Computed values

Task: estimate the r²SCAN+rVV10 result for Al₃B₂Sb₅ (R3m).
Answer: calculated electronic band gap 0.00 eV

Q: What does r²SCAN+D3(BJ) give for KIF₂ (P6₃/mmc)?
A: The calculated electronic band gap is 2.16 eV.

Q: What does hybrid DFT (HSE06) give for Al₄AsP₃ (Amm2)?
A: The calculated electronic band gap is 2.03 eV.

Task: estimate the GAM result for calcium pyrotantalate (Fd3̄m).
Answer: calculated electronic band gap 2.26 eV

Task: estimate the SOGGA11 result for Zn₅S₃TeSe (P1).
Answer: calculated electronic band gap 1.66 eV

Q: What does DFT (r2SCAN) give for AlHBr (C2/m) (lattice parameters set to InHBr values) (remark: doubtful: it relaxed to a cell whose proportions differ from the given one's by over 8%)?
A: The calculated electronic band gap is 2.22 eV.

Q: What does HSE12s+SOC give for intermetallic CaAu₅Zn (I4̄m2)?
A: The calculated electronic band gap is 0.00 eV.

Task: estimate the hybrid DFT (HSE06) result for BeZn₄Se₃Te₂ (Imm2) (-1.5% strain along [010], no Poisson relaxation).
Answer: calculated electronic band gap 2.35 eV

Q: What does DFT (r2SCAN) give for intermetallic Ni₂CuIn₄ (I4/mmm)?
A: The calculated electronic band gap is 0.00 eV.

Task: estimate the HISS result for BaCaSb₂N₂ (P4̄m2).
Answer: calculated electronic band gap 0.00 eV

Q: What does hybrid DFT (HSE06) give for Sn2C3Si3 (R3m)?
A: The calculated electronic band gap is 0.00 eV.

Task: estimate the r²SCAN+SOC result for Y₃CuPbS₇ (yttrium copper lead sulfide) (P6₃).
Answer: calculated electronic band gap 0.88 eV